At the PBEsol ΔSCF on r2SCAN geometries level, a defect pair of B at the Al position and Sc at the Al position in wurtzite AlN (#186) (charge 0, atom: Sc with 4 N at 2.03 to 2.08 Å, part of the defect) (remark: such values missed their lab check, which had only other elements) shows a Sc 2p BE shift referenced to the scandium-on-aluminum defect with charge 0 of 0.03 eV.